Calculated properties

Compound, Symmetry, System, Method, Remark, Result
SrTeO4, C2/c, "neutral Sr-on-Te antisite, 24-atom cell", r²SCAN+SOC, -, "net spin moment of the cell 3.999 μB; largest spin moment on one atom 1.005 μB; largest orbital moment on one atom, in size 0.001 μB"
TiRuFeAl, F-43m, -, MACE-MPA-0 (machine-learned potential), without LO-TO splitting, highest zone-center phonon frequency 327 cm⁻¹
Ru5Pt3Al8, #221, -, PET-OMat-S (machine-learned potential), -, formation energy -0.87 eV per atom
(100) In2TiO3 surface, #62, 17.9 Å slab, r²SCAN, -, surface energy 0.31 J/m²
cubic calcium metasilicate perovskite, #221, "Y-for-Ca substitution, Y doping level: 25%", DFT-LDA, doubtful, net spin moment of the cell 0.219 μB; largest spin moment on one atom 0.040 μB
Pd6InBi2, -, "(10-10) film, about 13 Å thick (on the ordered crystal's own axes)", GGA-PBEsol, -, density of states within about 0.2 eV of the Fermi level 0.350 states/eV per atom
LiZnCl3, #12, "2D form, number of layers: 1", HSE06+D3, -, calculated smallest direct gap 6.290 eV
tetragonal yttrium disilicide, -, -, GGA-PBEsol, -, density of states within about 0.4 eV of the Fermi level 0.415 states/eV per atom